Task: estimate the PBEsol result for O3-NaRhO2 [R-3m] (remark: without LO-TO splitting).
Answer: highest optical phonon frequency at Γ 517 cm⁻¹